| Formula | Space group | Case | Method | Result |
|---|---|---|---|---|
| C1 N4 Nb3 Ti2 | P$\bar{6}$m2, No. 187 | neutral vacant Ti site, 40-atom cell | DFT-LDA | density of states within about 0.4 eV of the Fermi level 0.368 states/eV per atom |
| Au$_{6}$Cu$_{5}$In intermetallic | - | slab model of the (001) surface, about 13 Å thick ({110} on the underlying cubic axes) | HSE06 hybrid DFT | theoretical band gap 0.00 eV |
| HfNb$_{4}$WC$_{4}$ (hafnium niobium tungsten carbide) | P$\bar{1}$, No. 2 | neutral vacant C site (next to 1 Hf, 3 Nb and 2 W), 30-atom cell | GGA-PBEsol | density of states within about 0.4 eV of the Fermi level 0.406 states/eV per atom |
| BaSrRhO3 | C2/m | (100) surface, 6.5 Å film | MACE-MPA-0 (machine-learned potential) | surface energy 0.52 J/m² |
| CaIn$_{2}$Bi intermetallic | P4/mmm, No. 123 | neutral vacant Ca site, 32-atom cell, from the pure elements | MACE-MPA-0 (machine-learned potential) | defect formation energy 1.87 eV |
| yttrium sesquitelluride | Fddd, No. 70 | (001)-oriented surface, 19.3 Å film | GGA-PBEsol | ionization potential 4.83 eV |
| beta-K2SO4-type barium orthosilicate | - | O-site H (site 2 of 3), 1 in 16 | GGA-PBEsol | net spin moment of the cell 1 μB; largest spin moment on one atom 0.077 μB |
| Ba8Ca | I4/mmm | - | r2SCAN+rVV10 | volume 61.8 Å³ per atom |
| La$_{2}$InGa intermetallic | P4/mmm, No. 123 | - | optPBE-vdW | density of states within about 0.4 eV of the Fermi level 0.766 states/eV per atom |
| Rb$_{2}$TaCl$_{6}$ (rubidium tantalum chloride) | Fm$\bar{3}$m, No. 225 | (111)-oriented surface, 5.7 Å film | DFT-LDA | density of states within about 0.2 eV of the Fermi level 1.177 states/eV per atom |
| SrMn$_{2}$F$_{6}$ (strontium manganese fluoride) | P$\bar{3}$1m, No. 162 | (10$\bar{1}$1)-oriented surface, 3.5 Å film | r2SCAN meta-GGA | net moment 1.11 μB per atom |
| NbWIrO$_{9}$ (niobium tungsten iridium oxide) | P3, No. 143 | neutral H interstitial defect, 36-atom cell | GAM | density of states within about 0.4 eV of the Fermi level 0.361 states/eV per atom |
| PdNi4Cu4 | I4/mmm | - | r2SCAN meta-GGA | lattice constant a 7.585 Å; lattice constant c 3.582 Å; density 9.594 g/cm³; mean distance to the nearest neighbour 2.431 Å; shortest distance between two atoms 2.369 Å |
| Pd$_{4}$CuIn intermetallic | C2/m, No. 12 | neutral Cu antisite on the Pd site (next to 2 Cu, 3 In and 7 Pd), 36-atom cell | HISS | density of states within about 0.4 eV of the Fermi level 0.241 states/eV per atom |
| Hf$_{4}$MnRh$_{3}$ intermetallic | P4/mmm, No. 123 | - | r2SCAN meta-GGA | volume 16.8 Å³ per atom |
| Hf$_{3}$NbMo$_{2}$N$_{6}$ (hafnium niobium molybdenum nitride) | R3, No. 146 | Hf-site Zr (site 3 of 3), 1 in 12 | HSE06 hybrid DFT | substitution energy -0.05 eV |